We ran r²SCAN+rVV10 on H2 adsorbed on amorphous TiO2 at 4.1 OH per nm² with surface O-MoOF3* formed via O-H* + MoOF4 → O-MoOF3* + HF (1.46 nm² cell) (remark: one patch of a glass that a learned potential made; the reference surface relaxed to a lower form) and found that its closest H···Ti contact, H of the molecule to Ti of the surface is 2.56 Å and its Bader charge of the adsorbate is 0.01 e.